DFT results

Q: What does mBEEF give for a neutral Ga-on-Pd antisite in MgPd2Ga [P4/mmm] (supercell of 32 atoms)?
A: The density of states within about 0.4 eV of the Fermi energy is 0.356 states/eV per atom.

Q: What does r2SCAN give for the (010) face of SnBiSe3 [P21/m] (d_slab = 4.0 Å)?
A: The mean nearest-neighbor separation is 2.625 Å, the separation of the film's two opposite outermost atomic planes is 2.841 Å and the smallest interatomic separation is 2.595 Å.

Task: estimate the HSE12 result for the (001) face of RhPt3In [Cmcm] (d_slab = 3.9 Å).
Answer: density of states within about 0.2 eV of the Fermi energy 0.576 states/eV per atom

Q: What does r2SCAN give for Ru on the Fe site in MnFe2Ga3 [Cmmm] (substitution level 1/12)?
A: The lattice parameter b is 11.38 Å, the c lattice constant is 3.741 Å, the mean dopant–neighbour distance over the 12 closest atoms is 2.675 Å and the volume change per atom is 0.637 %.

Task: estimate the PET-OMat-S (machine-learned potential) result for Hf3ZrMn2GaSb2 [Amm2] (remark: not the ground state).
Answer: ΘD (elastic) 204.4 K

Task: estimate the HSE06 result for the (100) face of BaIr2Sn2 [P4/nmm] (d_slab = 9.1 Å).
Answer: work function 3.57 eV

Q: What does HSE06 give for the (100) face of Ba2CdP2 [Cmc21] (d_slab = 8.9 Å)?
A: The computed lowest direct band-gap energy E_dir is 1.174 eV.

Task: estimate the HSE06 result for Sc on the Co site in delafossite PdCoO2 (substitution level 1/7).
Answer: density of states within about 0.4 eV of the Fermi energy 0.087 states/eV per atom

Q: What does r2SCAN give for a 2D sheet of ordered InSe0.75S0.25?
A: The computed widest DOS gap near the Fermi level EF is 1.996 eV and the computed ε(lowest unoccupied) − ε(highest occupied) is 1.996 eV.

Q: What does DD-RSH-CAM give for InAl4N4Sb [I-4]?
A: The computed VBM–CBM gap is 1.89 eV.

Q: What does HSE06 give for the (11-20) face of NiCu3 [P-6m2] (d_slab = 6.2 Å) (remark: doubtful)?
A: The work function is 4.21 eV.

Task: estimate the r2SCAN result for Te on the As site in In3AlN3As [Pm] (substitution level 1/4).
Answer: cell parameter a 5.530 Å, lattice parameter b 3.561 Å, c lattice constant 7.342 Å, mean dopant–neighbour distance over the 4 closest atoms 2.834 Å and volume change per atom 2.987 %

Task: estimate the SCAN0 result for Mg4SeSTe2 [I-4].
Answer: computed VBM–CBM gap 4.28 eV

Task: estimate the r2SCAN result for a neutral vacant Si site (next to 1 Nb, 4 Si and 3 Ti) in TiNbSi4 [C2/m] (36-site supercell, all Δμ = 0 relative to the elemental phases).
Answer: energy of formation 0.43 eV

Task: estimate the SOGGA result for a neutral Sb-on-Ga antisite (5-fold site) in Sr2Pt4Ga3Sb [P-4m2] (30-site supercell, all Δμ = 0 relative to the elemental phases) (remark: doubtful: it includes the strain energy of another functional's geometry).
Answer: energy of formation -0.02 eV

Task: estimate the HSE06 result for a neutral B interstitial in Pt3Cu4 [R3] (28-atom cell).
Answer: density of states within about 0.4 eV of the Fermi energy 0.309 states/eV per atom